First-principles data

compound  system  functional  remark  migration barrier (in all three dimensions) [eV]
ordered zinc blende SiGe  tantalum hopping between interstitial positions, q = 0, unpaired electrons: 1  HSE06  If the spin changes on the way, to 3 unpaired electrons, the barrier in r2SCAN could be as low as 2.05 eV; If the spin changes on the way, to 3 unpaired electrons, the barrier in HSE06 could be as low as 2.01 eV  2.26